Computed values

Formula & Space group & System & Functional & Remark & Result \\
\hline
Cr2Ti3Si3 & P6_3/mcm & - & vdW-DF-C09 & - & density of states within about 0.4 eV of the Fermi level 0.776 states/eV per atom \\
silver(II) sulphate (AgSO4) & P-1 & neutral missing oxygen atom (site 4 of 4), cell size N_atoms = 36 & DFT (PBEsol) & - & density of states within about 0.4 eV of the Fermi level 0.291 states/eV per atom \\
Ge9C & Cm & neutral Ge vacancy (site 4 of 5), 30-atom cell & GFN1-xTB (tight binding) & - & density of states within about 0.4 eV of the Fermi level 0.303 states/eV per atom \\
Mo3TiSe8 & P-6m2 & neutral titanium interstitial, cell size N_atoms = 36 & DFT (LDA) & doubtful: the cells may differ in a second way, such as a distortion that only some of them made, so their differences needn't come from the stated change & density of states within about 0.4 eV of the Fermi level 0.386 states/eV per atom \\
Cu6Y2Ca & P6/mmm & neutral copper interstitial, cell size N_atoms = 27 & OFR2 & - & density of states within about 0.4 eV of the Fermi level 0.584 states/eV per atom \\
dititanium carbide (Ti2C) & I4_1/amd & - & DFT (PBEsol) & - & density of states within about 0.4 eV of the Fermi level 0.523 states/eV per atom \\
In5N2As3 & Imm2 & substitutional phosphorus impurity at the arsenic site (site 1 of 2), site fraction 1/9 & r²SCAN+SOC & - & density of states within about 0.4 eV of the Fermi level 0.037 states/eV per atom \\
LiFePb2O6 & R3 & neutral Li vacancy, 40-atom cell & BEEF-vdW & - & density of states within about 0.4 eV of the Fermi level 0.315 states/eV per atom; spin polarisation near the Fermi level -71.68 %; net spin moment of the cell 5.744 μB; largest spin moment on one atom 1.484 μB \\